Computed values

HSE06 on r2SCAN geometries run on InGaZnO4 in the amorphous phase, O atom (bonded to 2 Ga and 1 Zn; 3.91 Å from the defect) at an O vacancy (charge 0; the missing O was bonded to 2 In and 1 Ga; nearest metals In at 1.4 Å, Ga at 1.7 Å, In at 2.2 Å, Ga at 3.7 Å and Ga at 3.7 Å) (remark: such values missed their lab check; a learned potential made the glass) finished: C_Q (e²qQ/h) of ¹⁷O = 5.21 MHz
r2SCAN with semicore states run on indium gallium oxide (amorphous, 1 In per 1 Ga), O atom (bonded to 2 In and 1 Ga at 1.83 to 2.16 Å), non-defective cell, melt-quench realization 2 (remark: such values missed their lab check; a learned potential made the glass) finished: C_Q (e²qQ/h) of ¹⁷O = -2.66 MHz
r2SCAN with semicore states run on a-In–Ga–Zn–O with cation ratio In:Ga:Zn = 5:1:3, O atom (bonded to 2 In and 2 Zn at 2.04 to 2.17 Å), non-defective cell, melt-quench realization 2 (remark: such values missed their lab check; a learned potential made the glass) finished: C_Q (e²qQ/h) of ¹⁷O = 2.51 MHz
r2SCAN with semicore states run on a-In–Ga–Zn–O with cation ratio In:Ga:Zn = 1:3:2, O atom (bonded to 1 In and 2 Ga at 1.83 to 2.25 Å), non-defective cell, melt-quench realization 3 (remark: such values missed their lab check; a learned potential made the glass) finished: C_Q (e²qQ/h) of ¹⁷O = -4.12 MHz
LAK on r2SCAN geometries run on a-In–Ga–Zn–O with cation ratio In:Ga:Zn = 2:1:1, O atom (bonded to 1 In, 1 Ga and 2 Zn at 1.97 to 2.25 Å), non-defective cell, melt-quench realization 7 (remark: such values missed their lab check; a learned potential made the glass; the sign means little, as η is near 1) finished: C_Q (e²qQ/h) of ¹⁷O = -2.20 MHz
r2SCAN run on indium zinc oxide (amorphous, 2 In per 1 Zn), O atom (bonded to 2 In and 2 Zn at 1.97 to 2.27 Å), non-defective cell, melt-quench realization 1 (remark: such values missed their lab check; a learned potential made the glass) finished: C_Q (e²qQ/h) of ¹⁷O = 2.26 MHz, EFG tensor asymmetry = 0.75
r2SCAN run on a-In–Ga–Zn–O with cation ratio In:Ga:Zn = 4:2:3, O atom (bonded to 1 In and 3 Zn at 1.91 to 2.13 Å), non-defective cell, melt-quench realization 1 (remark: such values missed their lab check; a learned potential made the glass) finished: C_Q (e²qQ/h) of ¹⁷O = -2.37 MHz, EFG tensor asymmetry = 0.22
r2SCAN run on a-In–Ga–Zn–O with cation ratio In:Ga:Zn = 3:1:1, O atom (bonded to 3 In and 1 Ga; 2.35 Å from the defect) at an O vacancy (charge +2; the missing O was bonded to 2 In, 1 Ga and 1 Zn; nearest metals Zn at 2.1 Å, In at 2.4 Å, Ga at 2.5 Å, In at 2.7 Å and Zn at 3.3 Å) (remark: such values missed their lab check; a learned potential made the glass; includes a lasting rearrangement of the glass) finished: C_Q (e²qQ/h) of ¹⁷O = -3.22 MHz, EFG tensor asymmetry = 0.42
LAK on r2SCAN geometries run on a-In–Ga–Zn–O with cation ratio In:Ga:Zn = 2:1:2, O atom (bonded to 3 In and 1 Zn; 3.11 Å from the defect) at interstitial H (charge +1; as a hydroxyl; nearest metals In at 2.6 Å, Zn at 2.7 Å, In at 2.7 Å, In at 2.7 Å and In at 2.8 Å) (remark: such values missed their lab check; a learned potential made the glass) finished: C_Q (e²qQ/h) of ¹⁷O = -0.87 MHz
HSE06 on r2SCAN geometries run on a-In–Ga–Zn–O with cation ratio In:Ga:Zn = 3:1:2, O atom (bonded to 2 In, 1 Ga and 1 Zn; 4.00 Å from the defect) at interstitial H (charge +1; as a hydroxyl; nearest metals In at 2.6 Å, In at 2.7 Å, In at 2.7 Å, Zn at 2.9 Å and Ga at 3.0 Å) (remark: such values missed their lab check; a learned potential made the glass; the structure isn't a minimum in HSE06) finished: C_Q (e²qQ/h) of ¹⁷O = -2.16 MHz
r2SCAN run on a-In–Ga–Zn–O with cation ratio In:Ga:Zn = 1:1:2, O atom (bonded to 2 In, 1 Ga and 1 Zn at 1.90 to 2.25 Å), non-defective cell, melt-quench realization 1 (remark: such values missed their lab check; a learned potential made the glass) finished: C_Q (e²qQ/h) of ¹⁷O = 4.07 MHz, EFG tensor asymmetry = 0.17
HSE06 on r2SCAN geometries run on indium zinc oxide (amorphous, 1 In per 3 Zn), O atom (bonded to 1 In and 3 Zn; 2.96 Å from the defect) at an O vacancy holding one H (charge -1; as H on metal; the missing O was bonded to 1 In and 3 Zn; nearest metals Zn at 1.5 Å, Zn at 2.0 Å, Zn at 2.1 Å, In at 2.1 Å and In at 3.5 Å) (remark: such values missed their lab check; a learned potential made the glass; it may ionize in a larger cell; metals trap two of the electrons, and in HSE06 such forms are almost never as stable as charge +1) finished: C_Q (e²qQ/h) of ¹⁷O = -2.71 MHz
r2SCAN with semicore states run on In2O3 in the amorphous phase, O atom (bonded to 3 In at 2.09 to 2.13 Å), non-defective cell, melt-quench realization 2 (remark: such values missed their lab check; a learned potential made the glass) finished: C_Q (e²qQ/h) of ¹⁷O = 4.63 MHz
r2SCAN run on a-In–Ga–Zn–O with cation ratio In:Ga:Zn = 1:4:1, O atom (bonded to 3 Ga and 1 Zn; 3.48 Å from the defect) at an O vacancy holding one H (charge -1; as H on metal; the missing O was bonded to 1 In and 2 Ga; nearest metals Ga at 1.5 Å, In at 1.6 Å, Ga at 2.3 Å, Ga at 3.3 Å and Zn at 3.6 Å) (remark: such values missed their lab check; a learned potential made the glass; metals trap two of the electrons, and in HSE06 such forms are almost never as stable as charge +1) finished: C_Q (e²qQ/h) of ¹⁷O = 3.70 MHz, EFG tensor asymmetry = 0.20